Al1 In3 N8 Sc2 Y2 in P2, #3
functional: GGA-PBE
remark: doubtful: the cell and its end members may not have kept one structure
energy of mixing from Y2Sc3In3N8 and Y2Al3In3N8 in the Cmm2 structure: 72.92 meV/atom